Computed values

Task: estimate the DFT-r2SCAN result for Sc2TiSi2 in #127.
Answer: TN 479 K, mean-field ordering temperature 621 K, θCW 294 K, energy width of the spin-wave spectrum 254 meV, spin-wave velocity along the fastest direction 35 km/s and lowest spin-wave speed c_min 29 km/s

Task: estimate the DFT-r2SCAN result for Ba6MgIn2 in #12.
Answer: electric field gradient (EFG) Vzz at magnesium nuclei -1.85 ×10²¹ V/m², Mg-site field-gradient asymmetry parameter 0.00, absolute value of the nuclear quadrupole coupling constant of magnesium 8.88 MHz, highest nuclear quadrupole resonance frequency of magnesium 2.66 MHz, electric field gradient (EFG) Vzz at indium nuclei -5.11 ×10²¹ V/m² and In-site field-gradient asymmetry parameter 0.45

Task: estimate the r2SCAN+rVV10 result for RbHgZnCl5 in C2/c.
Answer: absolute value of the nuclear quadrupole coupling constant of mercury 222 MHz and highest nuclear quadrupole resonance frequency of mercury 113 MHz

Task: estimate the DFT-r2SCAN result for In3GaO6 in #206 (evaluated at temperature T = 600 K).
Answer: κph 4.1 W m-1 K-1, lattice thermal conductivity κl in the absence of isotopic disorder 4.1 W m-1 K-1, κ_lat (grain size 100 nm) 3.2 W m-1 K-1, thermal diffusivity due to phonons 1.3 mm²/s, CV/V 3.16 MJ/(m³ K) and heat-capacity-weighted anharmonic phonon linewidth as a percentage of frequency 5.2

Q: What does r2SCAN with spin–orbit coupling give for V5Se2S6 in #12?
A: The anisotropy constant K is 0.10 MJ/m³ and the magnetic anisotropy energy (MAE) is 0.031 meV per magnetic atom.

Task: estimate the DFT-r2SCAN result for V4MoFe in #123.
Answer: universal elastic anisotropy (AU) 1.1

Task: estimate the r2SCAN with spin–orbit coupling result for ScFePt6 in #123.
Answer: local orbital moment on Fe for spin quantisation along the c axis 0.070 μB and orbital moment of Fe for a-axis magnetisation 0.057 μB

Task: estimate the r2SCAN with HSE06 band edges result for a vacant B site (Va_B) in Sr3B6O11F2 in #4 (position 2a, x/a = 0.1, y/b = 0.86, z/c = 0.94).
Answer: (0/2−) CTL above the VBM 2.52 eV and (0/2−) CTL below the CBM 4.73 eV

Task: estimate the r2SCAN shifted to the HSE06 gap result for Rb2N2F in #12.
Answer: index of refraction at 589 nm 1.98

Task: estimate the r2SCAN+rVV10 with HSE06 band edges result for the Th(110)/BiSe2(100) interface (remark: this method failed a lab check: a barrier's change between two metals on one substrate).
Answer: electron injection barrier 0.07 eV and hole injection barrier 0.64 eV

Q: What does r2SCAN+rVV10 give for Ba6RhO2 in #2?
A: The Fermi-level density of states is 0.38 per eV per atom and the bare Sommerfeld coefficient is 8.01 mJ/(mol K²).

Q: What does DFT-r2SCAN give for Sr8PdGa2 in #12?
A: The electric field gradient (EFG) Vzz at palladium nuclei is -2.41 ×10²¹ V/m², the Pd-site field-gradient asymmetry parameter is 0.17, the absolute value of the nuclear quadrupole coupling constant of palladium is 38.5 MHz, the highest nuclear quadrupole resonance frequency of palladium is 11.5 MHz, the electric field gradient (EFG) Vzz at gallium nuclei is -4.83 ×10²¹ V/m² and the Ga-site field-gradient asymmetry parameter is 0.74.